The etch step (*Ge)SiH(OH)2 → *GeH + Si(OH)2(g) (Si(OH)2 leaving) on H-terminated Ge(111) (one H per surface Ge atom) (computational cell spanning 1.25 nm² in the surface plane) was studied in r²SCAN+rVV10 (remark: its k-points omit Γ, so the gap may be too wide), where its highest occupied level of the slab (before the step, relative to vacuum) equals -5.02 eV, its lowest unoccupied level of the slab (before the step, relative to vacuum) equals -3.53 eV, its highest occupied level of the slab (after the step, with any gaseous product gone, relative to vacuum) equals -4.69 eV and its lowest unoccupied level of the slab (after the step, with any gaseous product gone, relative to vacuum) equals -3.20 eV. Within transition-state theory with Eckart tunneling on r²SCAN-D4//ωB97X-D3(BJ), the protolysis of Al(CH$_{3}$CH(CH$_{3}$)O)(CH$_{3}$)(NH$_{2}$) by NH$_{3}$ in the gas phase, giving Al(CH$_{3}$CH(CH$_{3}$)O)(NH$_{2}$)$_{2}$ and CH$_{4}$ (remark: the same calculation in ωB97M-V missed its lab check on rates) is found to have a log10 of the rate constant in cm³ molecule⁻¹ s⁻¹ (100 °C, high-pressure limit) of -16.2, a log10 of the rate constant in cm³ molecule⁻¹ s⁻¹ (200 °C, high-pressure limit) of -15.7, a log10 of the rate constant in cm³ molecule⁻¹ s⁻¹ (300 °C, high-pressure limit) of -15.3 and a log10 of the rate constant in cm³ molecule⁻¹ s⁻¹ (400 °C, high-pressure limit) of -14.9.